r²SCAN+DMFT at 600 K with a fixed double counting run on Co2FeAl (Fm-3m), double counting: fixed, bands: r2scan, kelvin: 600 finished: sensitivity of the electrical resistivity to a factor-of-ten decrease in the assumed scattering rate = 6 %, DMFT power factor in the paramagnetic state at 600 K = 2.8 μW/(cm K²), κ_e(600 K) from paramagnetic DMFT = 8.8 W/(m K)